Calculated properties

* K2BaTa2O7 (space group I4/mmm): r2SCAN density 6.479 g/cm3, nearest-neighbor distance averaged over all atoms 2.156 Å, a-axis length 4.011 Å, c 21.96 Å, mean distance between the barium site and the 12 closest atoms 2.840 Å
* Ga2AlB2P5 (space group R3m): PBEsol volume 16.6 Å³ per atom
* LiScTe2 (space group P3m1): PBEsol volume 27.5 Å³ per atom
* SrGaAlSe4 (space group P4/nbm): HSE06 Debye temperature (elastic) 231.8 K
* Hf3ZrC2N2 (space group P4/mmm): PBEsol calculated bandgap energy 0.00 eV
* cubic antiperovskite Sr3SnO, +1.2% biaxial strain in the (001) plane: r2SCAN volume 27.7 Å³ per atom
* SrMgCu2Hg2 (space group P-3m1): r2SCAN+SOC enthalpy of formation -0.28 eV/atom
* CdAl3N (space group Pm-3m): r2SCAN enthalpy of formation 0.13 eV/atom